PBE run on Pb7S4Se3 in R-3m, #166, R-3m order with 14% unlike pairs finished: relative energy vs. the R-3m ordering with 29% heteroatomic pairs = -0.046 meV per atom